DFT results

vdW-DF3-opt2 predicts that Cd4S3Te in Pm has a formation energy of -0.59 eV per atom.
PET-OMat-S (machine-learned potential) gives Pb7SSe4Te2 in R-3m a formation energy of -0.51 eV per atom.
LDA predicts that Mg4SeSTe2 in Ama2 (remark: doubtful: it includes the strain energy of another functional's geometry) has a formation energy of -1.08 eV per atom.
GGA-PBEsol predicts that Hf2B3 in Cmcm has a formation energy of -0.97 eV per atom.